r2SCAN+rVV10 run on NbP2Se6 [P1] finished: effective electron mass at 13° to the a direction = 1.1 m₀, electron effective mass m_e* at 9° to [01−1] = 1.4 m₀, electron effective mass m_e* at 13° to [1−1−1] = 5.3 m₀
DFT-r2SCAN run on Cs2TiO(P2O7) [Pnma, orthorhombic] finished: m_e* along c = 6.7 m₀, conduction-band effective mass along b = 8.1 m₀